Calculated properties

Compound, Space group, Case, Method, Remark, Result
reaction Si(CH3)2(N(C(CH3)(NCH3))(CH3))* → Si(CH3)(N(C(CH3)(NCH3))(CH3))* + CH3* on Ni(111), -, -, RPBE//rev-vdW-DF2, -, forward activation barrier from the adsorbed reactant 0.92 eV
a-InGaZnO (In:Ga:Zn = 1:2:1), -, "O atom (bonded to 1 In and 2 Ga; 2.57 Å from the defect) at an O vacancy holding two H (charge 0; as two H on metals; the missing O was bonded to 1 In, 2 Ga and 1 Zn; nearest metals Zn at 1.9 Å, Ga at 2.0 Å, In at 2.2 Å, Ga at 3.0 Å and Ga at 3.2 Å)", r2SCAN, such values missed their lab check; a learned potential made the glass; includes a lasting rearrangement of the glass, electric quadrupole coupling constant C_Q of the O-17 nucleus 4.96 MHz; η (EFG) 0.33
"Nb-doped SnO2 (P42/mnm, 4.17% of Sn sites substituted, 1.1×10²¹ cm⁻³)", -, "periodic array of neutral dopants, at the undoped r2SCAN lattice, no spin-orbit coupling", r2SCAN, "not checked against measurements; dopant states pin the Fermi level, so the carrier count is an estimate", "dopant-induced VB edge shift (host-core reference) -0.018 eV; unfolded spectral weight of the valence band maximum 100 %; fraction of the valence band edge state on niobium 0.0 %; E_v(minority spin) − E_v(majority spin) -0.001 eV; change in CBM energy due to doping, with the host atom cores as reference 0.144 eV; Bloch character retained by the conduction band edge 94 %"
SiMe3(NMe2) adsorbed on amorphous HfO2 with 6.7 F per nm², -, "coverage 0.84 per nm², intact", ωB97M-V//r²SCAN+rVV10, "not checked against measurements; one small patch, and a learned potential made the glass; the surface is metastable, as it has a lower form", binding energy to the surface (negative if bound) -1.67 eV
HZO (HfZrO4), Pc, "N_{O} center, polar orthorhombic phase, Hf and Zr in alternate (001) planes, charge +2, spin 1/2, on the O site with 2 Hf and 1 Zr at a mean 2.11 Å, about C1 symmetry, nucleus: Hf with 6 O at 1.99 to 2.29 Å and 1 N at 2.10 Å, 2.1 Å from the atom with the most spin", DD-PBE0 on HSE06 geometries, the isotropic part lacks core polarization, A_iso(¹⁷⁷Hf) -15.1 MHz; axial part (A∥ − A_iso)/2 of the ¹⁷⁷Hf hyperfine tensor 2.00 MHz
silicon (Si), -, "N_{Si} center, charge +1, Td symmetry", PBEsol at r²SCAN's lattice, -, "mean bond length d_N–Si from the defect N to its 4 nearest Si atoms (64-atom host supercell, 1×1×1 k-mesh) 2.028 Å"
gaseous Ge(OEt)3, -, name: triethoxogermanium, PBE0-D3(BJ)//ωB97X-D3(BJ), not checked against measurements, vertical IE 7.97 eV; adiabatic ionization energy (AIE) 6.76 eV; vertical electron affinity 1.47 eV; adiabatic electron affinity 2.50 eV; VDE of the anion 3.25 eV
the aqueous cleavage of the Hf-N bond of Hf(OH)3-NH2 (a cluster model of the oxidised surface of a nitride of Hf) by water, -, "3 further explicit waters, in pure water, hydrolysis", PBE0-D3(BJ)/SMD//B3LYP-D4, this method missed its lab check; includes the metal's uptake of water; the metal may hold too few waters, "ΔG(separated reactants → reactant complex) at 25 °C -114.5 kJ/mol; G(TS) − ΣG(isolated reactants) for Hf–N bond cleavage at 25 °C -64.5 kJ/mol; product-complex free energy at 25 °C, referenced to the free reactants -100.5 kJ/mol"
fluorinated β-Ga2O3(010) with 11.6 F/nm², -, "ligand transfer F* + AlCl(CH3)2 → Cl* + AlF(CH3)2, which hands Cl to a top Ga atom (originally bonded to 3 F and 2 O; already with 2 Cl in place of as many F), 1.37 nm² cell", rev-vdW-DF2//r²SCAN+rVV10, "r2SCAN+rVV10 missed its lab check on barriers; a higher saddle may lie on the way; other bonds change too; the ligand ends on another atom; the surface is metastable, as it has a lower form", "effective barrier including desorption, defined as the largest rise from any state to a later state 1.31 eV"
formation of the GaCl2⁺/OH⁻ ion pair in electron collisions with free GaCl2(OH) molecules, -, -, B2GP-PLYP-D3(BJ)//ωB97X-D3(BJ), not checked against measurements, thermodynamic threshold (T = 0 K) 10.61 eV
free pair of neutral palladium and cesium atoms, -, "lowest electronic state found, relative to the separate atoms", scalar-relativistic ωB97M-V, not checked against measurements, E_int at R = 2.4 Å -1.021 eV
amorphous Y2Si2O7, -, "reaction Si-O + H2O → Si-OH + H-O of one molecule with one Si-O bond, at one 1.66 Å bond picked as typical, with the attacked Si bonded to 4 O, and the leaving O to 1 Si and 2 Y at angles of 99° and 126° to the bond", transition-state theory on r²SCAN+rVV10, "not checked against measurements; a learned potential made the glass; other bonds change too; includes the molecule's move from another atom, where it may react more easily; rough, as the saddle's unstable mode wasn't resolved; a higher saddle may lie on the way; no tunnelling or back reaction", pre-exponential factor including the ZPE term at 25 °C (log10 of the value in s⁻¹) 12.6; pre-exponential factor including the ZPE term at 400 °C (log10 of the value in s⁻¹) 13.0; pre-exponential factor including the ZPE term at 900 °C (log10 of the value in s⁻¹) 13.1
gaseous B2Cl4, -, name: diboron tetrachloride, binary-encounter-Bethe (BEB) theory on Hartree-Fock orbitals with an ωB97M-V threshold, not checked against measurements, 100 eV total electron ionisation (EI) cross-section 14.4 Å²; 200 eV total electron ionisation (EI) cross-section 11.2 Å²; 500 eV total electron ionisation (EI) cross-section 6.46 Å²; 1000 eV total electron ionisation (EI) cross-section 3.88 Å²
one additional O atom incorporated in an amorphous W2C matrix, -, "mean over cells, without zero-point energy", PBEsol on rescaled r²SCAN geometries, not checked against measurements; an unconverged hop may be higher; for H in metallic glasses such barriers are mostly above the measured ones; a learned potential made the glass, "permeation activation energy (per atom, referenced to gas-phase triplet O2) 0.29 eV; activation energy of the diffusion coefficient 2.41 eV"
K substituting for Ba at the 180° domain wall on (100) in tetragonal BaTiO3, -, "with a and b clamped to SrTiO3, charge -1, defect at (0, 0, 0) of the non-polar parent's cell, one defect per 65 Å² of wall, wall moving held flat", HSE06 on r²SCAN+rVV10 geometries, "not checked against measurements; uncorrected for its images' field, which can attract the wall; may not be converged with the cell's length", "easier-direction activation barrier for a domain-wall step across the defect 0.467 eV; E_a for the wall step through the defect, harder direction 0.471 eV; overall migration barrier of the domain wall past the defect in the easier direction 0.471 eV; ΔE_barrier for the DW to pass the defect, overall, harder direction 0.471 eV"
zinc-blende GeSi, F-43m, Ce on Si's site, DD-RSH-CAM, not checked against measurements, maximum stable charge state 1 e; lowest stable charge state -1 e
free pair of neutral chlorine and gallium atoms, -, "lowest electronic state found, classical scattering by the repulsive part of the potential, by centre-of-mass energy", scalar-relativistic CCSD(T), not checked against measurements, momentum transfer cross-section σ_mt at a collision energy of 100 eV 3.35 Å²; momentum transfer cross-section σ_mt at a collision energy of 300 eV 1.94 Å²; momentum transfer cross-section σ_mt at a collision energy of 1000 eV 1.01 Å²; momentum transfer cross-section σ_mt at a collision energy of 3000 eV 0.482 Å²
NH3* → NH2* + H* step on the Si-terminated PtSi(011) slab (axes b < a < c), -, -, rev-vdW-DF2, not checked against measurements, ΔE_rxn (species adsorbed separately) -0.60 eV
gaseous NbH2Cp(CO)3, -, -, ωB97X-D3(BJ), -, dipole moment μ 3.28 D
the gas-phase dissociation InH2(NEt2)⁻ → InH(NEt2)⁻ + H, -, -, ωB97M-V//ωB97X-D3(BJ), not checked against measurements, energy of dissociation at 0 K 1.86 eV
Ta((CH3)3CN)(N(CH3)2)3 adsorbed on Si-terminated TaSi2(10-12), -, -, optB88-vdW//rev-vdW-DF2, the same calculation in rev-vdW-DF2 missed its lab check on binding energies, adsorption free energy in the harmonic approximation at 200 °C and 10 Pa -0.53 eV; adsorption free energy in the harmonic approximation at 300 °C and 10 Pa -0.16 eV; adsorption free energy in the harmonic approximation at 400 °C and 10 Pa 0.20 eV
an isolated pair of neutral O and La atoms, -, "lowest electronic state found, head-on collision, by centre-of-mass energy", scalar-relativistic Hartree-Fock, not checked against measurements, closest-approach distance at 1000 eV 0.4772 Å
VSi2, P6222, off-center Cl on V's site, r2SCAN, not checked against measurements, "relative formation energy of Cl (most stable site = 0) under extreme V-rich conditions, at which a native defect forms at no energy cost 4.34 eV; relative formation energy of Cl (most stable site = 0) under extreme Si-rich conditions, at which a native defect forms at no energy cost 0.00 eV; defect formation energy relative to the lowest-energy Cl site, with chemical potentials halfway between their extremes 1.71 eV"
alpha-Al2O3, R-3c, "Ga on Al's site next to interstitial H, charge +1, C1 symmetry", HSE06 at r²SCAN's lattice, -, "length of the defect's H-O bond 0.989 Å; H···A distance (A = nearest acceptor faced by the defect H, here O) 1.724 Å"
SiClN(C(CH3)(NCH3))(CH3) adsorbed on Si-terminated CoSi2(111), -, -, r²SCAN+rVV10//rev-vdW-DF2, the same calculation in rev-vdW-DF2 missed its lab check, "formation energy referenced to gas-phase CH4, NH3, SiH4, HCl and H2 1.59 eV"
gas-phase electron-impact dissociative ionization e + SnCl2(NH3) → SnCl(NH3)⁺ + Cl + 2e, -, -, r²SCAN-D4//ωB97X-D3(BJ), not checked against measurements, thermodynamic threshold (T = 0 K) 10.40 eV
gaseous SeO2Br, -, name: bromodioxoselenium, B2GP-PLYP-D3(BJ)//ωB97X-D3(BJ), not checked against measurements, vertical IE 11.45 eV; IP_ad (cation rearranges during geometry optimization) 8.96 eV; vertical electron affinity 3.94 eV; adiabatic electron affinity 4.51 eV; VDE of the anion 4.68 eV
isolated slab with 6 metal-atom layers built from bulk P42/nmc HfO2 in the (101) orientation, -, "indexed on a 3.6 × 3.6 × 5.2 Å cell, bare, doped with 2 Sm for Hf and 1 O vacancy per 45 Å² cell, dopants in the second cation layer", r²SCAN+rVV10, not checked against measurements; the doped film is only metastable; the k-mesh can miss a band edge; 4f levels left out, ionisation potential of the dopant-side surface 5.85 eV; energy from the valence band maximum to the vacuum level at the far face 7.15 eV; electron affinity E_ea of the film face nearer the dopant atoms 1.93 eV; electron affinity χ on the far side of the film 3.24 eV; calculated electronic band gap (counting any surface states) 3.92 eV
gas-phase electron-impact dissociative ionization e + RuCl(OH) → Ru(OH)⁺ + Cl + 2e, -, -, ωB97M-V//ωB97X-D3(BJ), not checked against measurements, thermodynamic threshold (T = 0 K) 11.80 eV
beta-silicon nitride, -, "Ge_{Si}–V_{N} complex, charge -2, spin 1/2, on the N site with 3 Si at a mean 1.74 Å, about Cs symmetry, nucleus: N with 3 Si at 1.71 to 1.78 Å, 3.78 Å from the atom with the most spin, mean of 2 alike", PBEsol on HSE06 geometries, -, ¹⁴N isotropic hyperfine coupling constant 12.7 MHz; dipolar hyperfine coupling T of ¹⁴N (A∥ = A_iso + 2T) 1.46 MHz; ¹⁴N nuclear quadrupole coupling constant -2.04 MHz; Voronoi atomic spin population ρ 0.037 electrons
rock-salt titanium monocarbide, Fm-3m, -, r2SCAN, not checked against measurements, "ballistic-limit conductance per cross-sectional area, current crossing the (001) plane 0.303 ×10¹⁵ S/m²; ballistic-limit conductance per cross-sectional area, current crossing the (110) plane 0.320 ×10¹⁵ S/m²; ballistic-limit conductance per cross-sectional area, current crossing the (111) plane 0.333 ×10¹⁵ S/m²; direction-averaged specific Sharvin conductance 0.322 ×10¹⁵ S/m²"
nitrogen incorporated at one Al lattice site 1.1 Å beneath the Al3Ti(110) surface (Al-terminated), -, N relaxes off the site, BEEF-vdW on rescaled rev-vdW-DF2 geometries, "the same calculation in rev-vdW-DF2 missed its lab check on pure metals; metastable, as a structure with a displaced host atom lies lower", "substitution energy of N for Al (N referenced to gas-phase NH3 minus 3/2 H2, Al to solid Al) 1.55 eV; E_seg (vs. equivalent site 4.0 Å deep, negative when this site is preferred) 0.15 eV"